r2SCAN meta-GGA gives OsZn2H6 in R-3 a volumetric mass density of 6.36 g/cm3, an energy relative to competing phases of -6 meV per atom and a cohesive energy per atom of 2.81 eV/atom.